Calculated properties

* aqueous Si-Ge scission with HF2⁻ as the etching species (Si(GeH3)(OH)2-GeH3 cluster for SiGe), no further explicit waters, etchant at 1 mol/L, associative path: LC-ωPBE-D3(BJ)/SMD//B3LYP-D4 (remark: this method missed its lab check; with so few waters the separated reactants lie too high, so the etchant seems too reactive; ωB97M-V's barriers for Ge and SiGe are far above those from measured etch rates) Gibbs free energy barrier at 25 °C (largest rise from the reactants or any preceding minimum) 43.6 kJ mol⁻¹, log10 k (Eyring, per bond, k in s⁻¹, 25 °C, 1 M etchant) 5.2
* the aqueous cleavage of the Si-O bond of Si(OH)3-OSi(OH)F2 (a cluster model of SiO2) by OH⁻, 3 further explicit waters, etchant at 1 mol/L, associative path: ωB97M-V/SMD//B3LYP-D4 (remark: this method missed its lab check) Gibbs free energy barrier at 25 °C (largest rise from the reactants or any preceding minimum) 69.7 kJ mol⁻¹, log10 k (Eyring, per bond, k in s⁻¹, 25 °C, 1 M etchant) 0.6, dilute-limit log k at 25 °C (k = second-order Eyring rate constant per bond in M⁻¹ s⁻¹) 9.6
* reaction in water of the OH⁻ anion with the silicon nitride model compound Si(NHSiH3)F2-NHSiH3 to break the Si–N bond, associative pathway, 3 additional explicit waters, etchant concentration 1 mol/L: PBE0-D3(BJ)/SMD//B3LYP-D4 (remark: this method missed its lab check; ωB97M-V's Si-N barriers are far below those from measured etch rates) Gibbs free energy barrier at 25 °C (largest rise from the reactants or any preceding minimum) 46.7 kJ mol⁻¹, log10 k (Eyring, per bond, k in s⁻¹, 25 °C, 1 M etchant) 4.6
* aqueous cleavage of the Ti-N bond of Ti(OOH)(OH)2-NHTi(OH)3 (a cluster model of titanium nitride in peroxide) by HF, 1 M etchant, 3 more waters treated explicitly, bond from the metal to the incoming group forms first: ωB97M-V/SMD//B3LYP-D4 (remark: this method missed its lab check; the metal has fewer neighbors than in many solids, so may react far more easily than its film; the metal may hold too few waters; ωB97M-V's barriers on metals are below measured ones; forms with a further bridge, which can be much lower, were left out) Gibbs free energy barrier at 25 °C (largest rise from the reactants or any preceding minimum) 33.2 kJ mol⁻¹, log10 k (Eyring, per bond, k in s⁻¹, 25 °C, 1 M etchant) 7.0
* aqueous reaction SiF3-N(SiH3)2 + HF + CH3COOH (Si–N cleavage, silicon nitride cluster model), associative mechanism, not the lowest pathway located, 3 additional explicit waters, preformed etchant complex at 1 mol/L: PBE0-D3(BJ)/SMD//B3LYP-D4 (remark: this method missed its lab check; ωB97M-V's Si-N barriers are far below those from measured etch rates) Gibbs free energy barrier at 25 °C (largest rise from the reactants or any preceding minimum) 34.1 kJ mol⁻¹
* reaction SiH(SiH3)2-SiH3 + HCl (Si-Si cleavage, aqueous, Si cluster model), 3 extra explicit H2O, [preassociated etchant] = 1 M, direct route, no adduct: LC-ωPBE-D3(BJ)/SMD//B3LYP-D4 (remark: this method missed its lab check) Gibbs free energy barrier at 25 °C (largest rise from the reactants or any preceding minimum) 146.7 kJ mol⁻¹, log10 of the pseudo-first-order Eyring rate constant per bond in s⁻¹ at 25 °C and 1 mol/L preassociated etchant -12.9
* P–O scission by HF2⁻(aq) in PO(OH)2-OPO(OH)2 (PSG cluster model), associative pathway, 3 additional explicit waters, etchant concentration 1 mol/L: ωB97M-V/SMD//B3LYP-D4 (remark: this method missed its lab check) Gibbs free energy barrier at 25 °C (largest rise from the reactants or any preceding minimum) 84.1 kJ mol⁻¹, log10 k (Eyring, per bond, k in s⁻¹, 25 °C, 1 M etchant) -1.9, dilute-limit log k at 25 °C (k = second-order Eyring rate constant per bond in M⁻¹ s⁻¹) 6.5
* aqueous cleavage of the Si-O bond of Si(OPO(OH)2)(OSiH3)2-OSiH3 (a cluster model of SiO2) by OH⁻, associative pathway, 3 additional explicit waters, etchant concentration 1 mol/L: PBE0-D3(BJ)/SMD//B3LYP-D4 (remark: this method missed its lab check) Gibbs free energy barrier at 25 °C (largest rise from the reactants or any preceding minimum) 43.7 kJ mol⁻¹, log10 k (Eyring, per bond, k in s⁻¹, 25 °C, 1 M etchant) 5.1